La₄InSbSe₂ in P2/m by AM05 (remark: doubtful: it includes the strain energy of another functional's geometry) → ΔH_f -1.35 eV/atom
ZrPtS₄ in C2/m by rVV10 → ΔH_f -1.01 eV/atom
Ge3Pb5 in Fmm2 by DFT (LDA) (remark: doubtful: it includes the strain energy of another functional's geometry) → ΔH_f 0.29 eV/atom
CaMgO₄ in R-3, P-1 atomic arrangement with 50% mixed pairs by DFT (r2SCAN) → ΔH_f -1.98 eV/atom
SrInB₂O₆ in R-3 by MACE-MPA-0 (machine-learned potential) → ΔH_f -2.38 eV/atom
K₂In₃ in I4/mmm by DFT-PBEsol → ΔH_f -0.14 eV/atom
TlRbLa2O4 in P-6m2 by DFT (r2SCAN) → ΔH_f -2.69 eV/atom
ZrTaCrC in P-6m2 by WC (remark: doubtful: it includes the strain energy of another functional's geometry) → ΔH_f -0.06 eV/atom
Zr₂CrMnCo₂ in Cmcm by DFT-PBEsol (remark: doubtful) → ΔH_f -0.25 eV/atom
VAlO₃ in P6₃/mmc by DFT (LDA) (remark: doubtful: it includes the strain energy of another functional's geometry) → ΔH_f -2.90 eV/atom
SrMg₂Nb₂O₈ in R3m by DFT-PBEsol → ΔH_f -2.61 eV/atom
InBSb₂ in P3m1 by RPA@r²SCAN → ΔH_f 0.29 eV/atom
CS₂ in Cmce by RPA@r²SCAN → ΔH_f 0.17 eV/atom
CdHg₂ZnTe₄ in I-4 by MACE-MPA-0 (machine-learned potential) → ΔH_f -0.34 eV/atom
Ba₃CoNb₂O₉ in P-3m1 by DFT-PBEsol → ΔH_f -2.78 eV/atom
Mg₅SSe₄ in Immm by MS2 → ΔH_f -1.39 eV/atom